DFT results

amorphous form of InGaZnO4, O atom (neighbours Ga at 1.83 Å (which has 4 O), Zn at 1.94 Å (5 O), Zn at 2.05 Å (6 O), In at 2.61 Å (6 O)), defect-free, melt-quenched sample 7, broadened by 1 eV, energy scale aligned to the experimental peak of ZnO by r2SCAN with a full core hole (remark: not checked against measurements; a learned potential made the glass) => X-ray absorption cross-section σ at O K-edge peak 1 of 4 0.89 Mb, σ_peak (O K-edge, 2nd of 4 peaks) 0.91 Mb, O K-edge absorption cross section at the 3rd of 4 peaks 0.74 Mb, photoabsorption cross-section σ at O K-edge peak 4 of 4 0.37 Mb